Calculated properties

We ran PBE0-D3(BJ)//ωB97X-D3(BJ) on the dissociative attachment of a free electron to BF₂Cl (gas phase, products BFCl⁻ and F) (remark: not checked against measurements) and found that its reaction threshold energy from thermochemistry at 0 K is 5.86 eV.
When O⁺ fragment ion production via e⁻ + SiOF(OH) → SiF(OH) + O⁺ + 2e⁻ in the gas phase is calculated with ωB97M-V//ωB97X-D3(BJ) (remark: not checked against measurements), the reaction threshold energy from thermochemistry at 0 K is 19.14 eV.
We ran r2SCAN-D4//ωB97X-D3(BJ) on F⁺ fragment ion production via e⁻ + CF₂Br₂ → CFBr₂ + F⁺ + 2e⁻ in the gas phase and found that its reaction threshold energy from thermochemistry at 0 K is 22.23 eV.
When the gas-phase dissociative ionization e⁻ + La(CF3)2 → La(CF3)⁺ (rearranged) + CF3 + 2 e⁻ is calculated with r2SCAN-D4//ωB97X-D3(BJ) (remark: not checked against measurements; the neutral has a lower form), the reaction threshold energy from thermochemistry at 0 K is 6.87 eV.
We ran CCSD(T)//ωB97X-D3(BJ) on the gas-phase dissociative ionization e⁻ + AlH(NMe2)2 → Al(NMe2)2⁺ + H + 2 e⁻ (remark: not checked against measurements) and found that its reaction threshold energy from thermochemistry at 0 K is 9.98 eV.
When the gas-phase dissociative ionization e⁻ + GaMe2(SiCl3) → GaMe(SiCl3)⁺ + CH3 + 2 e⁻ is calculated with PBE0-D3(BJ)//ωB97X-D3(BJ) (remark: not checked against measurements), the reaction threshold energy from thermochemistry at 0 K is 9.53 eV.
When the gas-phase ion-pair formation e⁻ + As(SiMe3)Cl2 → AsCl2⁻ + SiMe3⁺ + e⁻ is calculated with PBE0-D3(BJ)//ωB97X-D3(BJ) (remark: not checked against measurements; a ground state's spin is unsure), the reaction threshold energy from thermochemistry at 0 K is 7.27 eV.
When the dissociative attachment of a free electron to RuO₂(OH)₂ (gas phase, products RuO(OH)₂⁻ and O) is calculated with CCSD(T)//ωB97X-D3(BJ) (remark: not checked against measurements; some of this molecule's thresholds have a large triples correction), the reaction threshold energy from thermochemistry at 0 K is 2.19 eV.